First-principles data

RhFeMnGe [F-43m], (111) in-plane biaxial strain of -2.4% by PET-OMat-S (machine-learned potential) → E_strained − E_unstrained 16.84 meV/atom, avg. in-plane stress (+ = tension) -9.177 GPa